DFT results

the reaction AlBr3* → AlBr2* + Br* on Mo(110) by optB88-vdW//rev-vdW-DF2 (remark: the same calculation in rev-vdW-DF2 missed its lab check; the barrier may be too low, as DFT didn't follow the whole path; no saddle, as the path falls straight to the products; a reactant or product has no intact minimum) → apparent activation energy along the proposed path, relative to the reactant in the gas phase -2.81 eV